DFT results

Task: estimate the r²SCAN result for ordered Ta0.2Nb0.8N (C2/m, No. 12).
Answer: mean atomic volume 10.8 Å3/atom